formula	system	functional	remark	O 1s BE shift from the substrate line (initial-state part only) [eV]
α-cristobalite SiO2(101) with 4.9 Q³ silanols/nm²	O atom (in C7H12HfNO2; bonded to H, O and Hf; donating an H bond to O) of the adsorbed product of the step O-Hf(C5H5)(NMe2)2* + H2O2 → O-Hf(C5H5)(NMe2)(OOH)* + HNMe2 (earlier: HfCp(NMe2)3 binds at O-H and loses NMe2 as HNMe2), adsorbed at a surface density of 0.61 × 10¹⁴ per cm²	r2SCAN ΔSCF on r2SCAN+rVV10 geometries	its lab check passed, but had no case like this; the product may have lower forms	1.48